Compound, Symmetry, System, Functional, Remark, Result
Zr2Co3Al intermetallic, R-3m, -, DFT-PBEsol, -, average DOS within approximately ±0.2 eV of the Fermi level 0.866 states/eV per atom; isotropic shear modulus μ (Hill approximation) 82.79 GPa; Young's modulus E in the Hill approximation 215.2 GPa; elastic stiffness constant C11 326.6 GPa; elastic stiffness constant C12 93.31 GPa; elastic stiffness constant C13 119.5 GPa
LaCu2Ga3 intermetallic, P6/mmm, -1.6% biaxial strain in the (10-10) plane, DFT-PBEsol, -, average DOS within approximately ±0.2 eV of the Fermi level 0.315 states/eV per atom; average in-plane stress (σ_xx + σ_yy)/2 (tensile > 0) -2.876 GPa
Mg3Zn2Cu intermetallic, Cmmm, on the lattice of Mg3Au2Cu, r²SCAN+rVV10, -, average DOS within approximately ±0.2 eV of the Fermi level 0.280 states/eV per atom
Ta3W5 intermetallic, P4/mmm, -, DFT-HSE06, -, average DOS within approximately ±0.2 eV of the Fermi level 0.377 states/eV per atom
hexagonal ZrO, P-62m, -, DFT (LDA), -, average DOS within approximately ±0.2 eV of the Fermi level 0.056 states/eV per atom
TaMo intermetallic, Imma, -, DFT-PBEsol, -, average DOS within approximately ±0.2 eV of the Fermi level 0.580 states/eV per atom; ⟨v_F⟩ 6.398 10⁵ m/s; direction-averaged Drude plasma frequency 6.923 eV; directionally averaged resistivity–mean free path product 8.006 10⁻¹⁶ Ω m²
LaAg2Al2 intermetallic, I4/mmm, -, PBEsol+SOC, -, average DOS within approximately ±0.2 eV of the Fermi level 0.638 states/eV per atom
Sc2Te, I4/mmm, +3% biaxial strain in the (001) plane, HISS, -, average DOS within approximately ±0.2 eV of the Fermi level 0.875 states/eV per atom; E(ε) − E(0) 17.77 meV atom⁻¹; average in-plane stress (σ_xx + σ_yy)/2 (tensile > 0) 3.846 GPa
Ta3PtN (tantalum platinum nitride), Pm-3m, -, rVV10, -, average DOS within approximately ±0.2 eV of the Fermi level 0.750 states/eV per atom
MgNiP (magnesium nickel phosphide), P4/nmm, -, DFT (LDA), -, average DOS within approximately ±0.2 eV of the Fermi level 0.484 states/eV per atom; isotropic shear modulus μ (Hill approximation) 61.48 GPa; Young's modulus E in the Hill approximation 158.0 GPa; elastic stiffness constant C11 202.8 GPa; elastic stiffness constant C12 65.60 GPa; elastic stiffness constant C13 88.65 GPa
In2NSb, R3m, -, HSE03, doubtful, average DOS within approximately ±0.2 eV of the Fermi level 0.241 states/eV per atom; ⟨v_F⟩ 5.004 10⁵ m/s
LaRuIrP2 (lanthanum ruthenium iridium phosphide), I-4m2, -, WC, -, average DOS within approximately ±0.2 eV of the Fermi level 0.422 states/eV per atom
Pt2Ni2CuRu3 intermetallic, Fmmm, +1% biaxial strain in the (001) plane, DFT-PBEsol, -, average DOS within approximately ±0.2 eV of the Fermi level 1.567 states/eV per atom; E(ε) − E(0) 2.633 meV atom⁻¹; average in-plane stress (σ_xx + σ_yy)/2 (tensile > 0) 3.145 GPa
Nb2Pt3 intermetallic, I4/mmm, -, DFT-PBEsol, -, average DOS within approximately ±0.2 eV of the Fermi level 0.975 states/eV per atom
Ag2Rh5 intermetallic, I4/mmm, "+3% uniaxial strain along [001], other dimensions held", r²SCAN+D3(BJ)-ATM, -, average DOS within approximately ±0.2 eV of the Fermi level 1.134 states/eV per atom; E(ε) − E(0) 10.39 meV atom⁻¹; axial stress under uniaxial loading (tensile positive) 7.249 GPa
MgZrCuAg intermetallic, F-43m, on the lattice of MgZrAuAg, DFT-r2SCAN, -, average DOS within approximately ±0.2 eV of the Fermi level 0.495 states/eV per atom; ⟨v_F⟩ 4.828 10⁵ m/s; direction-averaged Drude plasma frequency 4.127 eV; directionally averaged resistivity–mean free path product 15.83 10⁻¹⁶ Ω m²